DFT results

With HISS, we obtain for Ga on Zn's site next to a vacancy of O in InGaZnO4 [P2/m] (with its cations ordered, on the O site with 2 Ga + 2 Zn neighbours at a mean 1.99 Å, net spin 1 μB at charge +2 and 0 μB at charge +1, in a metastable form at charge +2) (remark: one charge is never the lowest (negative U); the pair isn't bound at some charges; such values missed their lab check) a Franck–Condon relaxation energy in charge state +2 after a vertical transition from charge state +1 of 1.48 eV, a Huang-Rhys parameter for charge state +2, from the relaxed geometry of charge state +1 of 68, a ħΩ (charge +2, +2/+1 configuration coordinate) of 19 meV, a Franck–Condon relaxation energy in charge state +1 after a vertical transition from charge state +2 of 1.28 eV, a Huang-Rhys parameter for charge state +1, from the relaxed geometry of charge state +2 of 54 and a ħΩ (charge +1, +2/+1 configuration coordinate) of 20 meV.
Calculations on missing O atom near the interface of amorphous Al2O3 with amorphous SiO2 (1.2 Å deep in the a-Al2O3 layer measured from interface 1, bonded to 3 Al) with r2SCAN (remark: one site in one model; a nearby site is lower; a lower state of another sort isn't counted; includes a wider rearrangement of the stack; a lower structure may be missing; the same calculation in HSE06 missed its lab check) yield a Hubbard U of the defect level, U_eff, with q = +1 as the middle charge state of -0.37 eV.
Calculations on polar orthorhombic (Pca21) Hf0.5Zr0.5O2 ((001)-oriented film at -3% epitaxial strain, biaxial, one Hf16Zr16O64 special quasirandom structure, uniform switching through the t-phase) with r2SCAN+rVV10 (remark: this method missed its lab check; real films switch at far lower fields) yield an Ec (intrinsic, max. path slope, forward) of 16.7 MV/cm and an intrinsic coercive field from the maximum slope of the switching path, backward of 16.7 MV/cm.
With HSE06 on r2SCAN+rVV10 geometries, we obtain for a Pca2_1 Hf0.5Zr0.5O2 (100) slab in vacuum (6 cation layers) (polar along c, Hf and Zr ordered in alternate layers, after adsorption of 2 H2O on each face of the 26 Å² cell) (remark: not checked against measurements; sensitive to the arrangement of H; the k-mesh can miss a band edge) an ionization potential E_vac − E_VBM at the positively polarized surface of 6.89 eV, an IP (P⁻ surface) of 6.83 eV, an EA of the positively polarized surface of 1.19 eV, an electron affinity of the negative polar surface of 1.13 eV and a calculated electronic band gap (counting any surface states) of 5.70 eV.
Calculations on the reaction NH3* + Cl* → NH2* + HCl* on Mo(110) precovered with 5.3 Cl per nm² (1.12 nm² cell) with harmonic transition-state theory on RPBE//rev-vdW-DF2 (remark: an adsorbed state may be short-lived) yield a log10(k_rev/s⁻¹) at 300 °C, per site at unit coverages of 11.2.
Calculations on an isolated pair of neutral Cl and Zr atoms (lowest electronic state found, classical scattering by the repulsive part of the potential, Cl striking Zr at rest, by laboratory energy) with scalar-relativistic r2SCAN (remark: not checked against measurements) yield a −(1/N)(dE/dx)_n at E = 139 eV of 228 eV Å², a −(1/N)(dE/dx)_n at E = 417 eV of 411 eV Å², a −(1/N)(dE/dx)_n at E = 1389 eV of 670 eV Å² and a −(1/N)(dE/dx)_n at E = 4166 eV of 964 eV Å².
Calculations on YCo2B2 [I4/mmm] (DFT-r2SCAN optimised crystal structure) with r2SCAN yield an a-axis ρ₀λ figure of merit in the constant-mean-free-path approximation of 18.2 ×10⁻¹⁶ Ω m², a ρ₀λ product along c (constant mean free path approximation) of 10.1 ×10⁻¹⁶ Ω m² and a resistivity scaling figure of merit ρλ (constant-λ approximation, from orientation-averaged σ) of 14.4 ×10⁻¹⁶ Ω m².
Calculations on the reaction Hf-N + H2O → Hf-OH + H-N of one molecule with one Hf-N bond in amorphous-phase Hf2Si2O5N2 (one typical site, bond length 2.08 Å, attacked Hf bound to 5 O and 2 N, leaving N bound to 1 Si and 2 Hf with angles of 106° and 122° to that bond) with r2SCAN+rVV10 (remark: a learned potential made the glass; other bonds change too) yield a zero-point correction ΔE_ZPE for the intact molecule adjacent to the bond before reaction (vs. isolated molecule and pristine glass) of 0.08 eV.
With PBEsol, we obtain for ZrO2 in the monoclinic P21/c phase, Al substituting on 6.25% of cation sites and F on 3.12% of anion sites (relaxed lattice parameters and positions (zero stress), one Zr30Al2O62F2 SQS, no configurational averaging) (remark: not checked against measurements) a smallest pseudocubic lattice constant of 5.118 Å, an intermediate pseudocubic lattice parameter of 5.162 Å and a longest pseudocubic lattice parameter of 5.312 Å.
With optB88-vdW//rev-vdW-DF2, we obtain for the formation of surface-bound ethylcyclopentadienyl and SiCl2 from adsorbed cyclo[C(CH2CH3)(SiCl2)CHCHCHCH] on the Si termination of NiSi2(111) (remark: not checked against measurements) an energy of reaction with all species adsorbed separately of 0.08 eV.
With transition-state theory on rev-vdW-DF2//r2SCAN+rVV10, we obtain for the reaction RuO4 → RuO3* + O* at a full inhibitor layer of 2,2,6,6-tetramethyl-3,5-heptanedione (enol) (bound by Hthd → C11H19O2* + ½ H2; 1.9 per nm²) on bare (0001) face of ruthenium (lateral cell area 1.57 nm², under 10 Pa of gas) (remark: not checked against measurements; from a constrained structure, not a true saddle; other bonds change too; the adsorbed precursor is ionized, so this holds only at about one per cell; the inhibitors move aside, over an unknown barrier; the top may be a constrained point on the way into the layer; with estimated vibrations) a log10(r_net / s⁻¹) per site at 150 °C, competing reactions neglected of 4.3, a log10(r_net / s⁻¹) per site at 250 °C, competing reactions neglected of 4.2 and a log10(r_net / s⁻¹) per site at 350 °C, competing reactions neglected of 4.0.
Calculations on a complex of O replacing N and O replacing N (O_{N}–O_{N}) in beta-Si3N4 [P63/m] (most favourable atomic arrangement for each defect charge) with DD-r2SCAN (remark: the pair may not be bound; its two charges lie on unlike sites or axes; not checked against measurements) yield a (2+/0) transition level above the valence band of 3.74 eV, a pressure coefficient of the (+2/0) transition level relative to the valence band maximum of 29 meV/GPa and a pressure coefficient of the energy separation from the (+2/0) level up to the CBM of -15 meV/GPa.
With PBEsol on HSE06 geometries, we obtain for an O vacancy (charge 0; 2.8 Å into the amorphous In3GaZn2O8 from the interface; nearest its centre are Zn at 1.5 Å, In at 2.2 Å and Zn at 2.4 Å) in a stack of Al2O3 on In3GaZn2O8 (both amorphous) (remark: atoms' shifts narrowly missed their lab check; one small model of the interface; includes a wider rearrangement of the stack) a defect-induced initial-state O 1s binding-energy shift for one atom 3.1 Å from the defect center (3rd highest value among 3 site types at that distance) of -0.23 eV, a defect-induced chemical shift of the oxygen 1s binding energy (initial state, one atom, 2nd highest value among 3 environments at 3.1 Å from the defect centre) of -0.09 eV, a defect-induced chemical shift of the oxygen 1s binding energy (initial state, one atom, highest value among 3 environments at 3.1 Å from the defect centre) of 0.06 eV, a defect-induced initial-state Ga 2p CLS of a single atom at 3.1 Å from the centre of the defect of 0.27 eV, a defect-induced initial-state O 1s CLS of a single atom at 3.3 Å from the centre of the defect of 0.10 eV and a defect-induced initial-state In 3d CLS of a single atom at 3.4 Å from the centre of the defect of 0.00 eV.
With HSE06-D3(BJ)//r2SCAN+rVV10, we obtain for ethanol adsorbed on methylated amorphous SiO2 with 2.8 Si-CH3/nm² and 1.4 OH/nm² (model of SiOCH) (1.45 nm² supercell) (remark: not checked against measurements; one patch of a glass that a learned potential made; the slab may have a lower form) an energy change on adsorption of the intact molecule (negative if bound) of -0.78 eV.
Calculations on (CH3)2NNH2/Ir(111) with r2SCAN+rVV10//rev-vdW-DF2 (remark: the same calculation in rev-vdW-DF2 missed its lab check) yield an energy of adsorption (negative = exothermic) of -2.19 eV and an E_f [CH4(g)/NH3(g)/H2(g) reference] of 1.56 eV.
With r2SCAN, we obtain for Mn on Al's site in α-Al2O3 [R-3c] (in its lowest form at each charge) (remark: the supercell may bias an open shell's anisotropy; not checked against measurements) a min eig(Pij), elastic dipole tensor, q = -1, EF − E_VBM = 0 (positive for expansion) of 5.2 eV, an intermediate principal value of the elastic dipole tensor (positive = expansive) for charge state -1, Fermi level at the VBM of 16.9 eV and a P1 in the -1 charge state for EF = Ev (elastic dipole principal values ordered P1 ≥ P2 ≥ P3, positive for dilatation of the crystal) of 16.9 eV.
With PBE0-D3(BJ) on r2SCAN+rVV10 geometries, we obtain for one He atom in amorphous-phase Zr2Al2O7 (remark: not checked against measurements; a learned potential made the glass) an E_sol (most stable site, vs. free gas, < 0 if bound, median of 5 cells) of 0.19 eV.
Calculations on the elementary step CH2C(CH2)NC(CH2)N* → CH2C(CH2)N* + CH2CN* on Ni-terminated δ-phase Ni2Si(100) (b < a < c setting) with optB88-vdW//rev-vdW-DF2 (remark: the same calculation in rev-vdW-DF2 missed its lab check) yield an activation barrier relative to the adsorbed reactant of 1.05 eV.
Calculations on RbAu5 [P6/mmm] (r2SCAN structure) with LAK + Boltzmann transport with a constant mean free path (remark: not checked against measurements) yield a relative resistivity change in a transverse magnetic field (orbital effect, averaged over three axes, B times mean free path of 100 T nm) of 2.8 %, a relative resistivity change in a transverse magnetic field (orbital effect, averaged over three axes, B times mean free path of 1000 T nm) of 58 %, a relative resistivity change from orbital motion in a longitudinal magnetic field, averaged over three axes at Bℓ = 100 T nm of 1.3 % and a relative resistivity change from orbital motion in a longitudinal magnetic field, averaged over three axes at Bℓ = 1000 T nm of 23 %.
Calculations on a C dangling bond (backed by three C, a C on a Si site of the top layer) with added F near the interface of SiO2 on the polar faces of 4H-SiC (model 4) (4H-SiC(0001) Si-face/SiO2, interface no. 1, 1.1 Å on the semiconductor side) with r2SCAN (remark: one site in one model; the site was built around H, so may be tight; a lower structure may be missing; not checked against measurements) yield a binding energy (positive if bound) relative to interstitial F 7.2 Å into the 4H-SiC (Fermi level at the VBM of 4H-SiC) of 3.54 eV, a binding energy (positive if bound) relative to interstitial F 7.2 Å into the 4H-SiC (Fermi level at mid-gap of 4H-SiC) of 4.55 eV and a binding energy (positive if bound) relative to interstitial F 7.2 Å into the 4H-SiC (Fermi level at the CBM of 4H-SiC) of 3.25 eV.
Calculations on the reaction N-AlMe2* + N2H4 → N-AlMe(NHNH2)* + CH4 (co-reactant's ligand exchange; following N-H* + AlMe3 → N-AlMe2* + CH4; the grafted Al is bonded to one N and one NH2 of the surface) on AlN(10-10) surface with every top-layer Al capped by one NH2 and every top-layer N capped by one H (0.93 nm² surface cell) with HSE06-D3(BJ)//r2SCAN+rVV10 (remark: r2SCAN+rVV10 missed its lab check on barriers; a higher saddle may lie on the way; the saddle covers only part of the step) yield an activation energy from the adsorbed state of 2.21 eV, a TS energy vs. separated reactants of 1.69 eV, a reverse barrier from the adsorbed products of 2.34 eV and an overall barrier height, largest energy difference between any state and a later, higher one, counting desorption of 2.21 eV.
With r2SCAN+rVV10, we obtain for the band of the symmetric Si-H stretch of SiH2 bonded to Si (one mode per cell) at the reacting site after the step Si2H6(g) → Si2H5* + H* (at the two atoms of one dimer (bare Si and bare Si)) on clean Si(001)-2×1 (2.4 nm² cell) (remark: the product may have lower forms) an avg. bond length (stretching bonds) of 1.484 Å and a k∥ (Cartesian, interatomic, along the bond) of 16.7 eV/Å².
With r2SCAN+rVV10, we obtain for an F atom (bonded to C; F-C 1.37 Å; one of 4 alike) of intact adsorbed hexafluorobutadiene on Si-terminated bare CoSi2(111) surface (outermost trilayer Si-Co-Si) (areal coverage of 0.91 per square nanometer) (remark: at best metastable, as a reacted form is lower) a height z (z = 0 at the top heavy atom of the adsorbate-free surface) of 2.5 Å.
Calculations on an unsupported 6-cation-layer ZrO2 (-111) slab cleaved from the monoclinic P21/c phase (clean surfaces, 2 Gd substituting for Zr and 1 O vacancy per 44 Å² cell, dopants in the central layers) with one-shot HSE06 on r2SCAN+rVV10 orbitals and geometries (remark: not checked against measurements) yield an E_sol vs. Gd2O3 (bixbyite, consumed) and ZrO2 (monoclinic, released) of 0.678 eV per Gd.